When the dissociation of adsorbed MoOCl₃ into adsorbed MoOCl₂ and Cl on Mo(321) is calculated with rev-vdW-DF2 (remark: this method missed its lab check; it probably has a faster way to split; no saddle, as the path falls straight to the products), the maximum energy along the proposed reaction path, relative to the adsorbed reactant is 0.01 eV and the E_max of the proposed path vs. gas-phase reactant is -6.44 eV.